Formula	System	Method	Remark	Change in adsorption energy from the clean surface (positive if weaker) [eV]
MoOCl4 adsorbed on Mo(110) precovered with 10.7 Si per nm²	1.12 nm² cell	rev-vdW-DF2	this method missed its lab check on clean surfaces; the surface itself rearranges; an adsorbed state may be short-lived; it may split as it lands; a ligand has nearly left the adsorbed molecule; the clean surface was searched harder than the layer	3.52